DFT results

Formula & System & Method & Remark & Result \\
\hline
α-cristobalite SiO$_2$(101) with 4.9 single Si-OH groups per nm² & reaction O-H* + CrO2Cl2 → O-CrO2Cl* + HCl (first ligand exchange), surface supercell of 1.63 nm² & ωB97M-V//r2SCAN+rVV10 & r2SCAN+rVV10 missed its lab check on barriers & activation energy from the adsorbed state 0.78 eV; E$_{TS}$ − E(separated reactants) 0.37 eV; E$_a$,rev (from adsorbed products) 0.61 eV; overall activation energy, largest rise from any state to a later one, with desorption included 0.78 eV \\
Ta(110) with 7.3 F per nm² on its terrace & etch step *TaOF2 + *F → TaOF3(g) (the Ta is an adatom, and takes F from the terrace), 1.23 nm² cell & RPBE//r2SCAN+rVV10 & not checked against measurements; the saddle may be that of another motion & forward activation energy 0.48 eV; reverse activation barrier relative to the adsorbed products -0.04 eV; overall energy barrier, desorption included (largest energy rise from any state to any later state) 1.55 eV \\
hydroxylated monoclinic HfO2(-111), with 2.3 terminal OH and 2.3 bridging OH per nm² & reaction O-H* + BCl3 → O-BCl2* + HCl (first ligand exchange), 1.31 nm² cell & rev-vdW-DF2//r2SCAN+rVV10 & r2SCAN+rVV10 missed its lab check on barriers; a higher saddle may lie on the way; other bonds change too; the saddle may be that of another motion & activation energy from the adsorbed state 0.77 eV \\
clean Ge(001)-2×1 & reaction GeH3C4H9(g) → GeH2C4H9* + H* (dissociative adsorption) at neighbouring atoms of two dimers in one row (bare Ge and bare Ge), 2.56 nm² cell & RPBE//r2SCAN+rVV10 & r2SCAN+rVV10 missed its lab check on barriers; a state with two lone dangling bonds may have a lower, spin-polarized form & activation energy from the adsorbed state 0.69 eV; E$_{TS}$ − E(separated reactants) 0.99 eV; barrier for the reverse reaction 1.47 eV; maximum uphill energy along the reaction pathway, from any state to any later one 0.99 eV \\
clean GaAs(001)-c(4×4)β & reaction GeH4(g) → GeH3* + H* (dissociative adsorption) at the two atoms of one dimer (bare As and bare As), the dimer is the middle one of its block, 1.28 nm² cell & r2SCAN+rVV10 & this method missed its lab check on barriers & activation energy from the adsorbed state 1.65 eV; E$_{TS}$ − E(separated reactants) 1.40 eV; maximum uphill energy along the reaction pathway, from any state to any later one 1.65 eV \\
bare MgO(100) surface & ligand transfer O* + SOBr2 → O-SOBr* + Br*, which hands Br to a top Mg atom (originally bonded to 5 O), cell area 1.41 nm² & r2SCAN+rVV10 & not checked against measurements; the ligand ends on another atom & activation energy from the adsorbed state 0.62 eV; E$_{TS}$ − E$_{separated}$ reactants -0.65 eV; reverse barrier (from the adsorbed state) 1.17 eV \\
H-covered GaP(001)-2×2 & reaction Zn(C2H5)2(g) + H* → ZnC2H5* + C2H6(g) (exchange with a surface group; the molecule's C atom bonds to the surface group's H atom, and the rest of the molecule stays on the surface) at a surface P atom, one H on each dimer, 1.18 nm² cell & r2SCAN+rVV10 & not checked against measurements & activation energy from the adsorbed state 0.85 eV; barrier height measured from the separated reactants 0.14 eV; activation barrier for the reverse reaction, starting from the adsorbed products 1.73 eV; overall activation energy (maximum energy increase from any state to any later state, including desorption) 0.85 eV \\
otherwise clean InN(10-10) & reaction CH3* + H* → CH4(g) (recombinative desorption) at two bonded surface atoms (In-CH3 and N-H), 1.61 nm² cell & rev-vdW-DF2//r2SCAN+rVV10 & r2SCAN+rVV10 missed its lab check on barriers & activation energy barrier (E$_a$) 2.29 eV; E$_a$,rev (from adsorbed products) 1.04 eV \\